Calculated properties

At the PBEsol level, LaCuGa2Al in I-4m2 shows a bulk modulus K of 90 GPa.
According to optPBE-vdW, Ag2HgGeS2Te2 in C2 has an atomic volume of 28 A^3/atom.
At the LDA level, La4CdNiO4 in Cmmm shows an atomic volume of 20 A^3/atom.
According to r2SCAN, RbIBr2 in R-3m (with the lattice vectors of KIBr2) has a lowest Γ-point phonon frequency excluding acoustic modes (imaginary reported as negative) of 61.05 cm^-1, an orientationally averaged electronic relative permittivity ε_r,∞ of 2.873, a n_avg (long-wavelength limit, mean over directions) of 1.695 and a Δn (n_e − n_o) of 0.602.
At the PBEsol level, SrIrNiP2 in I-4m2 shows a crystallographic density D_x of 7.677 g/cm^3, a mean nearest-neighbour (NN) spacing of 2.481 angstrom, an a-axis lattice constant of 3.886 angstrom, a unit-cell edge length c of 11.47 angstrom and a mean bond length between the Sr site and its 16 nearest neighbours of 3.331 angstrom.
At the HSE06 level, Sc2GaAlN4 in P4/mmm (at 7.5 GPa) shows a calculated VBM–CBM gap of 1.7 eV.
At the r2SCAN+D3(BJ)-ATM level, CaCu2SiS4 in I-42m shows a calculated VBM–CBM gap of 2.1 eV.
According to LDA, BaY2O2 in I4/mmm has a formation energy of -2.5 eV atom⁻¹.
According to r2SCAN+rVV10, ScMnAsO in P4/nmm (biaxially strained by +1% in the (001) plane) has an atomic volume of 15 A^3/atom.
At the r2SCAN+D3(BJ)-ATM level, CsK4CuO2Se in P4/mmm shows a calculated VBM–CBM gap of 1.5 eV.
At the r2SCAN level, Ga4Al3N7 in R3m (with the lattice vectors of Sc4Al3N7) (remark: without LO-TO splitting) shows an ω_max(Γ) of 701 cm^-1.
At the GW (G0W0 from HSE06) level, YHBrI in P63mc (1 GPa) shows a calculated VBM–CBM gap of 5.0 eV.
According to PET-OMat-S (machine-learned potential), Cd2Si2P3Sb in C2 has a lowest Γ-point phonon frequency excluding acoustic modes (imaginary reported as negative) of 55.68 cm^-1.
At the r2SCAN level, HfZrCoNi in Amm2 (biaxially strained by +2% in the (001) plane) (remark: without LO-TO splitting) shows an ω_max(Γ) of 213 cm^-1.
According to HSE06, LaYC4 in Cmmm has a formation energy of -0.2 eV atom⁻¹.
At the r2SCAN+D3(BJ) level, CdAt2 in P42/nmc shows a highest phonon frequency at q = 0 for the cell used in the calculation of 153.9 cm^-1.
At the r2SCAN level, Sn5PbO8 in P-1 (remark: doubtful: it includes the strain energy of another functional's geometry) shows an enthalpy of mixing ΔH_mix from the P21/c end members Sn3O4 and Pb3O4 of 107.7 meV per atom.
At the PBEsol level, La3CuN3 in P4/mmm shows an atomic volume of 17 A^3/atom.
According to PET-MAD-S 1.6 (machine-learned potential), Al6P5As in P-4m2 (+0.8% strain applied along the [001] axis) has an atomic volume of 21 A^3/atom.
At the r2SCAN level, SrO in P63/mmc shows a crystallographic density D_x of 4.236 g/cm^3, a mean nearest-neighbour (NN) spacing of 2.465 angstrom, an a-axis lattice constant of 4.270 angstrom, a unit-cell edge length c of 5.144 angstrom and a minimum Sr–neighbor distance d_min of 2.465 angstrom. As measured, SrO (rock-salt, Fm-3m) has a density of 5.1 g/cm³.
At the PBEsol level, SrPbCu2Sb2 in P-3m1 shows a bulk modulus K of 58 GPa.
According to r2SCAN, MgYPt4 in F-43m has an atomic volume of 18 A^3/atom.
According to WC, Pt5Au in P4/mmm (15 GPa) has a calculated VBM–CBM gap of 0.0 eV.
At the HSE06+BSE level, CaAl2O4 in Cmcm shows a refractive index at 589 nm including excitonic effects of 1.853. Experimentally, CaAl2O4 (P21/c) has a refractive index of 1.643 (at 589 nm).
At the r2SCAN+SOC level, Mo2N in Pmmn shows a density of electronic states g(E) within roughly 0.2 eV on either side of the Fermi level of 0.350 states/eV per atom.
According to HSE06, Ti3RuAl2N2 in P3m1 (remark: doubtful: it includes the strain energy of another functional's geometry) has a formation energy of -0.9 eV atom⁻¹.
According to BEEF-vdW, Rb2PbZnF6 in Fm-3m has a direction-averaged hole mass m_h (harmonic mean) of 0.980 m_e.
According to SevenNet-l3i5 (machine-learned potential), PbB2ZrS6 in R-3 has a modulus of rigidity (Hill average) of 17.06 GPa, a polycrystalline Young's modulus (Hill) of 45.20 GPa, an elastic tensor component C11 of 87.01 GPa, an elastic tensor component C12 of 37.92 GPa, an elastic tensor component C13 of 30.58 GPa and an elastic tensor component C33 of 43.78 GPa.
According to PBEsol, Pd2CuAl3 in P-3m1 has a density of electronic states g(E) within roughly 0.2 eV on either side of the Fermi level of 0.214 states/eV per atom.
At the AFQMC level, CsHS in P21/m shows a cohesion energy of 2.993 eV atom⁻¹.
At the MACE-MPA-0 (machine-learned potential) level, MgCdZnSe3 in P1 shows a bulk modulus K of 46 GPa.
According to HSE06+D3(BJ), IBr in P21/c (4 GPa) has a calculated VBM–CBM gap of 2.3 eV.